Calculated properties

amorphous phase of InGaZnO4 (270 K/ps quench), 24 Ga atoms, defect-free, quenched sample 1 / r2SCAN (remark: not checked against measurements; a learned potential made the glass) / initial-state Ga 1s core-electron binding energy (CEBE) relative to the mean of all Ga atoms, averaged across the 18 with bonds to 4 O 0.00 eV / initial-state Ga 1s core-electron binding energy (CEBE) relative to the mean of all Ga atoms, averaged across the 5 with bonds to 5 O -0.12 eV